Computed values

With harmonic transition-state theory on RPBE//rev-vdW-DF2, we obtain for the reaction Ru(EtCp)2* → Ru(EtCp)* + (EtCp)* on Ru(10-11) (remark: the saddle is mainly another motion than the bond's breaking) a log10 of the backward rate constant in s⁻¹ (300 °C, per site at unit coverages) of -18.5 and a log10 of the reaction probability per collision from the gas (300 °C) of -21.0. Calculations on the loss of one H atom from adsorbed HCOOH to the Mo(111) surface, leaving COOH* and H* with harmonic transition-state theory on rev-vdW-DF2 (remark: this method missed its lab check on barriers) yield a log10 of the forward rate constant in s⁻¹ (200 °C) of 9.8, a log10 of the forward rate constant in s⁻¹ (300 °C) of 10.3, a log10 of the forward rate constant in s⁻¹ (400 °C) of 10.7, a log10 of the backward rate constant in s⁻¹ (300 °C, per site at unit coverages) of 6.3 and a log10 of the reaction probability per collision from the gas (300 °C) of 0.0. With LAK on r2SCAN geometries, we obtain for crystalline InGaZnO4 (R3m) at a substitutional W doping level of 1.4×10²¹/cm³ (Ga-site fraction 11.1%) (crystal with Ga and Zn in separate layers, periodic array of neutral dopants, at the undoped r2SCAN lattice, site symmetry m, no spin-orbit coupling) (remark: not checked against measurements; another form is close in energy, and other methods may prefer it) a share of the conduction band edge on W of 1.3 % and a spin splitting of the conduction band edge (minority minus majority) of 0.035 eV. With rev-vdW-DF2, we obtain for SiHOC(CH3)(CHC(CH3)(O)) adsorbed on Ru/Si-terminated CsCl-type RuSi(110) a shortest bond from adsorbate C to surface Ru of 2.25 Å, a shortest bond from adsorbate O to surface Si of 1.70 Å, a shortest bond from adsorbate Si to surface Ru of 2.39 Å, a shortest bond from adsorbate Si to surface Si of 2.75 Å, a longest C-C bond length within the adsorbate of 1.52 Å and a longest C-O bond length within the adsorbate of 1.44 Å. With transition-state theory on ωB97M-V//r2SCAN+rVV10, we obtain for H2O adsorbed on a full inhibitor layer of 2,2,6,6-tetramethyl-3,5-heptanedione (enol) (bound by Hthd + OH* → C11H19O2* + H2O; 1.4 per nm²) on a-SiO2 with an OH site density of 4.1 sites/nm² (1.45 nm² cell, gas at 10 Pa) (remark: r2SCAN+rVV10 missed its lab check on layers' densities and losses; one patch of a glass that a learned potential made; the reference surface relaxed to a lower form; the slab has a lower form) a log10 of the equilibrium fractional coverage by the intact molecule, ignoring reactions (250 °C) of -7.5. Calculations on a F atom occupying an O lattice site next to an Al atom occupying a Hf lattice site in baddeleyite-type HfO2 (charge +1, spin 1/2, on the O site with 3 Hf at a mean 2.08 Å, about C1 symmetry) with DD-PBE0 on HSE06 geometries (remark: a lower, rearranged state exists) yield a net spin on all the Al atoms of 0.00 electrons, a net spin on all the F atoms of 0.00 electrons, a net spin on all the Hf atoms of -0.03 electrons and a net spin on all the O atoms of 1.03 electrons. Calculations on the gas-phase reaction Ti(tBu)(NMe2)3 → Ti(NMe2)3 + tBu with a collision-limit estimate on ωB97M-V//PBE0-D3(BJ) (remark: not checked against measurements; unsure, as CCSD(T) disagrees) yield a log10 of an upper bound on the high-pressure rate constant in s⁻¹ (200 °C) of -3.1, a log10 of an upper bound on the high-pressure rate constant in s⁻¹ (300 °C) of 1.0 and a log10 of an upper bound on the high-pressure rate constant in s⁻¹ (400 °C) of 3.8. With ωB97M-V//ωB97X-D3(BJ), we obtain for RuClBr⁺ formation from gaseous RuClBr2⁺ by neutral loss of Br (remark: not checked against measurements; a ground state's spin is unsure) a dissociation energy at 0 K of 1.92 eV. Calculations on the gas-phase dissociation CH3I → CH2I + H with PBE0-D3(BJ)//ωB97X-D3(BJ) (remark: not checked against measurements) yield a bond dissociation energy at 0 K of 4.14 eV. Calculations on the gas-phase reaction Hf(N(CH3)2)3Cp + cyclo[NHSiH2NHSiH2] → Hf(cyclo[NSiH2NHSiH2])(N(CH3)2)3 + CpH (second reactant: a molecular model of a silazane ring of two Si; surface modeled: silicon nitride) with ωB97X-D3(BJ) yield a Hf-N distance (new bond in the first product) of 2.07 Å, a Hf-N Mayer bond order (new bond in the first product) of 0.97, a Hirshfeld charge on the Hf in the first product of 0.72 e, a H-C distance (new bond in the second product) of 1.11 Å and a H-C Mayer bond order (new bond in the second product) of 0.92. Calculations on the reaction OH(surface) + 1/2 F2(g) → F(surface) + 1/2 O2(g) + 1/2 H2(g) on (0001) surface of β-Si3N4 bearing 6.0 OH and 6.0 NH per nm², after 4.0 OH per nm² were replaced by F (1.50 nm² cell) with r2SCAN+rVV10 (remark: not checked against measurements; the starting surface has a lower form) yield a mean reaction energy (from zero up to this coverage) of -0.72 eV. With r2SCAN+rVV10//rev-vdW-DF2, we obtain for a layer of adsorbed NH2 on Ni/Si-terminated NiSi(010) (lattice parameters b < a < c) (1.16 nm² cell) (remark: not checked against measurements; at best metastable in rev-vdW-DF2; lies above a mixture of thinner and denser layers in rev-vdW-DF2) a mean formation energy per adsorbate (8.7 per nm², against NH3(g) and H2(g)) of -0.73 eV. With PBEsol on r2SCAN+rVV10 geometries, we obtain for the Mo(111)/wz-AlN(0001)/Mo(111) heterostructure under short-circuit conditions (8 cation planes thick, bcc Mo strained to fit the film, abrupt single-domain model) (remark: the same calculation in HSE06 missed its lab check; an electrode reconstructed) an electron barrier (interface that the polarization points away from) of 2.34 eV, an electron barrier (interface that the polarization points toward) of 2.32 eV, a hole barrier (interface that the polarization points away from) of 1.89 eV and a hole barrier (interface that the polarization points toward) of 1.90 eV. With r2SCAN+rVV10, we obtain for the coincidence interface of Ir(111) with N-terminated TiN(111) (matched at 16:13 surface cells, rotated by 13.9°, TiN strained by 0.8% and 0.8%) (remark: not checked against measurements; an idealized interface) a work of cleaving inside the Ir, leaving its interfacial layer attached of 5.56 J/m². With r2SCAN-D4//ωB97X-D3(BJ), we obtain for gaseous CF3CH2CHF2 (name: 1,1,1,3,3-pentafluoropropane) (remark: not checked against measurements; the ion is at best metastable) an adiabatic electron affinity (the anion is rearranged) of -0.18 eV and an anion vertical detachment energy (the anion is rearranged) of 2.06 eV. Calculations on a Zn atom (bonded to 4 O; 3.03 Å from the defect) at an O vacancy (charge 0; the missing O was bonded to 2 Ga and 1 Zn; nearest metals Ga at 1.3 Å, Ga at 1.3 Å, Zn at 3.0 Å, Zn at 3.0 Å and Zn at 3.5 Å) in amorphous indium gallium zinc oxide with an atomic ratio of In:Ga:Zn = 1:3:6 with LAK on r2SCAN geometries (remark: such values missed their lab check; a learned potential made the glass; includes a lasting rearrangement of the glass; the sign means little, as η is near 1) yield a quadrupole coupling C_Q of ⁶⁷Zn of -16.2 MHz.